[optB86b-vdW on r2SCAN geometries] MoSi₂ (I4/mmm), Ru dopant on a Mo site (Ru_Mo) (remark: not checked against measurements; may not be converged with the cell's size): Ru impurity formation energy, referenced to bulk Ru and bulk Mo = 0.56 eV